{"formula": "Zn2Ba2Sb3", "sg": "C2/m, #12", "case": "antimony-121 Mössbauer spectra", "xc": "r2SCAN+rVV10", "mean IS (vs. InSb) [mm/s]": 0.73}
{"formula": "Fe3CrSb2(PO4)6", "sg": "R3", "case": "121Sb Mössbauer spectrum", "xc": "DFT (r2SCAN)", "mean IS (vs. InSb) [mm/s]": -8.26}